Calculated properties

When Zr5Ir5Bi3Sb2 [Imm2] is calculated with HSE06, the computed least direct gap is 1.55 eV.

We ran DD-r2SCANH on CaCO3 [P212121] and found that its excess of the least direct gap over the band gap by DD-r2SCANH is 0.00 eV.